DFT results

Within HSE06, a neutral Te-on-W antisite defect (Te_W) in triclinic W₂TiMoTe₈ (space group P1) (24-atom supercell, elemental reference states) (remark: doubtful: it includes the strain energy of another functional's geometry) is found to have a formation energy of 2.83 eV. Within PBEsol, orthorhombic CaCu₄SbAs (space group Cmmm) is found to have a formation energy of -0.30 eV per atom.